crystal  space group  case  method  result  expt.
InWO4  P-3m1  element: O  HSE06, with a core hole and no reference  mean O 1s core-level binding energy from HSE06 core-hole calculations 527.99 eV  -
CdIn  R-3m  -  DFT (r2SCAN)  imaginary part of the interband dielectric function averaged over 800–2500 nm 77.6; average C<sub>abs</sub>/V of a small sphere in water (λ = 700–1350 nm) 0.8 μm² per μm³; average C<sub>abs</sub>/V of a small sphere in water (λ = 400–700 nm) 3.2 μm² per μm³  -
zircon (ZrSiO<sub>4</sub>)  -  temperature: 300  Boltzmann equation in r2SCAN  κ<sub>l</sub>,avg (300 K, phonon BTE, r2SCAN) 21.54 W m⁻¹ K⁻¹; worst-direction phonon thermal conductivity k<sub>ph</sub> at 300 K (Boltzmann transport, r2SCAN) 20.22 W m⁻¹ K⁻¹; κ<sub>L</sub> anisotropy (max/min) at 300 K from the r²SCAN phonon BTE 1.20; mean relative spectral width of the phonon modes at 300 K from Boltzmann transport theory at the r²SCAN level 0.90 %; relative coherence contribution to the lattice thermal conductivity at 300 K (BTE, r2SCAN) 2.00 %  thermal conductivity = 5.02 W/(m K) (zircon, ceramic, 298 K)
Mg2RhIrIn2  P42/nnm  -  DFT (LDA)  average volume per atom 19.5 Å3/atom  -
TiW<sub>6</sub>Re<sub>3</sub>  P4/nmm  -  r2SCAN, from the optical spectrum  intraband plasma energy ħω_p 4.08 eV  -
Zr<sub>2</sub>Nb<sub>2</sub>In  P4/nmm  -  linear response in r2SCAN  EPC constant λ 1.12  -
Ca<sub>2</sub>N  R-3m  -  DFT (r2SCAN)  enthalpy of formation -0.89 eV atom⁻¹  -
Li5Ni4GaTi2O12  C2  (13-3) surface  DFT (r2SCAN)  γ<sub>surf</sub> 0.94 J m⁻²  -